{"compound": "cubic BaFeO3", "space_group": "Pm-3m", "system": "at 3 GPa", "method": "HSE06", "density of states within about 0.2 eV of the Fermi level [states/eV per atom]": 0.088, "spin polarisation near the Fermi level [%]": 100, "largest spin moment on one atom [μB]": 3.696}
{"compound": "tetragonal Pd2PtZr", "space_group": "P4/mmm", "method": "PBEsol", "volume [Å³/atom]": 15.7}